DFT results

a Ga dangling bond (backed by two As and one O) with Si in place of the Ga near the interface of Al2O3 on Ga-terminated GaAs(001), 0.7 Å into the GaAs from interface 1, the upper cation-terminated (001) face of GaAs against Al2O3 by DFT-r2SCAN (remark: one site in one model; not checked against measurements) → passivation reaction energy (negative if exothermic) exchanging atoms with Si and α-Ga (Fermi level at mid-gap of GaAs) 0.62 eV